Calculated properties

MgCd2Zn2O5 (space group R3m), +1% biaxial strain in the (10-10) plane / r²SCAN+rVV10 / calculated min. direct gap: 0.605 eV
SnPbSi2Se6 (space group P312) / HISS / calculated min. direct gap: 1.474 eV
Al₇NAs₆ (space group R3) / HSE06 / calculated min. direct gap: 2.210 eV
YWN₃ (space group Pm), ε_biax = +2.4% in the (001) plane / TASK / calculated min. direct gap: 1.703 eV
Cd₄SSe₃ (space group Pm), ε_biax = +1.6% in the (001) plane / LDA / calculated min. direct gap: 0.440 eV
MgCd₂ZnO₄ (space group Imma) / HISS+SOC / calculated min. direct gap: 2.863 eV
Y₃GaInN₅ (space group Imm2) / HSE06 / calculated min. direct gap: 1.680 eV
Ga₃PAsSb (space group C222) / PBEsol / calculated min. direct gap: 0.216 eV
ScSeF (space group P6₃/mmc), keeping the YSeF lattice / GW (G₀W₀@r²SCAN) / calculated min. direct gap: 2.481 eV
HgHfF₆ (space group R-3) / HSE06 / calculated min. direct gap: 6.457 eV
Mg₃SSe₂ (space group Immm) / PBEsol / calculated min. direct gap: 1.961 eV
CuAgZnGeS₄ (space group I-4) / HSE06 / calculated min. direct gap: 1.581 eV / hole effective mass (harmonic mean over directions): 0.433 mₑ